Simulation summary

Task: estimate the PBEsol on r2SCAN geometries result for diffusion of interstitial silver in ZrB$_2$ (zirconium diboride) [P6/mmm] (remark: not checked against measurements; may not be converged with the cell's size; a lower path may be missing).
Answer: highest saddle-point energy along the Ag diffusion path relative to bulk Ag 13.36 eV

Task: estimate the RPBE on r2SCAN geometries result for Mn migration by the interstitial mechanism in MoSi2 [I4/mmm] (remark: not checked against measurements; may not be converged with the cell's size; a lower path may be missing).
Answer: highest saddle-point energy along the Mn diffusion path relative to bulk Mn 6.28 eV

Q: What does PBEsol on r2SCAN geometries give for diffusion of interstitial rhodium in TaN (tantalum nitride) [P$\bar{6}$2m] (remark: not checked against measurements; may not be converged with the cell's size)?
A: The highest saddle-point energy along the Rh diffusion path relative to bulk Rh is 9.54 eV.

Task: estimate the r²SCAN result for diffusion of interstitial nickel in Ta (tantalum) [P4$_2$/mnm] (remark: not checked against measurements; a lower path may be missing).
Answer: highest saddle-point energy along the Ni diffusion path relative to bulk Ni 2.48 eV

Q: What does RPBE on r2SCAN geometries give for Fe migration by the interstitial mechanism in Zr [P63/mmc] (remark: not checked against measurements)?
A: The highest saddle-point energy along the Fe diffusion path relative to bulk Fe is 1.33 eV.

Task: estimate the RPBE on r2SCAN geometries result for diffusion of interstitial tin in TiB$_2$ (titanium diboride) [P6/mmm] (remark: not checked against measurements; may not be converged with the cell's size; a lower path may be missing).
Answer: highest saddle-point energy along the Sn diffusion path relative to bulk Sn 16.87 eV

Q: What does optB86b-vdW on r2SCAN geometries give for diffusion of interstitial iron in Hf (hafnium) [P6$_3$/mmc] (remark: not checked against measurements)?
A: The highest saddle-point energy along the Fe diffusion path relative to bulk Fe is 1.61 eV.

Task: estimate the RPBE on r2SCAN geometries result for diffusion of interstitial beryllium in Nb (niobium) [Im$\bar{3}$m] (remark: not checked against measurements).
Answer: highest saddle-point energy along the Be diffusion path relative to bulk Be 2.28 eV